Calculated properties

Task: estimate the HSE06 result for the (11-20) surface of ScInS2 in P63/mmc (9.2 Å film).
Answer: EA 2.7 eV

Task: estimate the MS1 result for Zr4NiGe(100) in I422 (13.0 Å film) (remark: doubtful: it includes the strain energy of another functional's geometry).
Answer: surface energy γ 2.1 J/m2

Q: What does r2SCAN give for WCr8(110) in I4/mmm (18.2 Å film)?
A: The mean density of states in a window of roughly ±0.2 eV centred on EF is 0.754 states/eV per atom.

Q: What does r2SCAN give for Cl substituting for O (site 1 of 5) in ScAlTiO5 in Cmc21 (1 in 30)?
A: The total magnetic moment per cell is 1 μ_B and the maximum atom-resolved spin moment is 0.481 μ_B.